First-principles data

- gaseous MnH(CO)2, name: dicarbonylhydridomanganese: PBE0-D3(BJ)//ωB97X-D3(BJ) (remark: not checked against measurements) vertical detachment energy of the anion 1.91 eV
- gaseous Ru(PH3), name: (phosphine)ruthenium: PBE0-D3(BJ)//ωB97X-D3(BJ) (remark: not checked against measurements; a ground state's spin is unsure; an electronic state is unsure) vertical detachment energy of the anion 0.53 eV
- gaseous Ni(CO)3(CNMe), name: tricarbonyl(methyl isocyanide)nickel: B2GP-PLYP-D3(BJ)//ωB97X-D3(BJ) (remark: not checked against measurements; the double hybrid and the other functionals disagree; spin-contaminated; the ion is at best metastable) vertical detachment energy of the anion 0.18 eV
- gaseous CHBr, name: bromomethylene: CCSD(T)//ωB97X-D3(BJ) (remark: not checked against measurements) vertical detachment energy of the anion 1.67 eV
- gaseous n-C3F7OCF=CF2, name: perfluoro(propyl vinyl ether): PBE0-D3(BJ)//ωB97X-D3(BJ) (remark: not checked against measurements) vertical detachment energy of the anion 2.35 eV
- gaseous ZrS, name: zirconium monosulfide: ωB97M-V//ωB97X-D3(BJ) (remark: not checked against measurements) vertical detachment energy of the anion 1.56 eV
- gaseous acnac, name: the neutral radical of the 4-methylamino-3-penten-2-onato ligand: B2GP-PLYP-D3(BJ)//ωB97X-D3(BJ) (remark: not checked against measurements; spin-contaminated) vertical detachment energy of the anion 2.70 eV
- gaseous C2F5Br, name: bromopentafluoroethane: ωB97M-V//ωB97X-D3(BJ) (remark: not checked against measurements; spin-contaminated) vertical detachment energy of the anion 3.15 eV
- gaseous CH2NHMe, name: methylaminomethyl radical: r2SCAN-D4//ωB97X-D3(BJ) (remark: not checked against measurements; more diffuse functions might bind the anion more; the ion is at best metastable) vertical detachment energy of the anion -0.08 eV
- gaseous Co(SiH3)(CO)2, name: dicarbonyl(silyl)cobalt: PBE0-D3(BJ)//ωB97X-D3(BJ) (remark: not checked against measurements) vertical detachment energy of the anion 2.57 eV
- gaseous pyridazine: CCSD(T)//ωB97X-D3(BJ) (remark: not checked against measurements; more diffuse functions might bind the anion more; the ion is at best metastable) vertical detachment energy of the anion -0.05 eV
- gaseous Ti(OtBu), name: (tert-butoxo)titanium: r2SCAN-D4//ωB97X-D3(BJ) (remark: not checked against measurements) vertical detachment energy of the anion 0.64 eV
- gaseous SiFCl3, name: trichlorofluorosilane: B2GP-PLYP-D3(BJ)//ωB97X-D3(BJ) (remark: not checked against measurements) vertical detachment energy of the anion 2.78 eV
- gaseous Fe(C2H4)(CO)3, name: tricarbonyl(ethylene)iron: r2SCAN-D4//ωB97X-D3(BJ) (remark: not checked against measurements; the double hybrid and the other functionals disagree) vertical detachment energy of the anion 2.71 eV
- gaseous TaOCl, name: chlorooxotantalum: CCSD(T)//ωB97X-D3(BJ) (remark: not checked against measurements) vertical detachment energy of the anion 2.03 eV
- gaseous MoCp2F2, name: bis(cyclopentadienyl)difluoromolybdenum: r2SCAN-D4//ωB97X-D3(BJ) (remark: not checked against measurements; an electronic state is unsure) vertical electron detachment energy of the rearranged anion 2.35 eV
- gaseous RhCl2(NH2), name: amidodichlororhodium: r2SCAN-D4//ωB97X-D3(BJ) (remark: not checked against measurements) vertical detachment energy of the anion 2.98 eV
- gaseous SiH3Cl, name: chlorosilane: ωB97M-V//ωB97X-D3(BJ) (remark: not checked against measurements; the ion is at best metastable) vertical detachment energy of the anion 1.78 eV
- gaseous SiF4(PMe3), name: tetrafluoro(trimethylphosphine)silicon: ωB97M-V//ωB97X-D3(BJ) (remark: not checked against measurements; the ion is at best metastable) VDE of the anionic complex of weakly interacting fragments 2.48 eV
- gaseous TaOI2, name: diiodooxotantalum: PBE0-D3(BJ)//ωB97X-D3(BJ) (remark: not checked against measurements; a ground state's spin is unsure; probably a little low, as the bonds to iodine come out too short) vertical detachment energy of the anion 2.15 eV
- gaseous La(CF3)2, name: bis(trifluoromethyl)lanthanum: B2GP-PLYP-D3(BJ)//ωB97X-D3(BJ) (remark: not checked against measurements) vertical electron detachment energy of the rearranged anion 1.48 eV
- gaseous (SiMeCl2)2, name: 1,1,2,2-tetrachloro-1,2-dimethyldisilane: B2GP-PLYP-D3(BJ)//ωB97X-D3(BJ) (remark: not checked against measurements) vertical detachment energy of the anion 1.95 eV
- gaseous ZrI, name: zirconium monoiodide: CCSD(T)//ωB97X-D3(BJ) (remark: not checked against measurements; probably a little low, as the bonds to iodine come out too short) vertical detachment energy of the anion 1.40 eV
- gaseous HfCl(NMe2), name: chloro(dimethylamido)hafnium: CCSD(T)//ωB97X-D3(BJ) (remark: not checked against measurements) vertical detachment energy of the anion 0.72 eV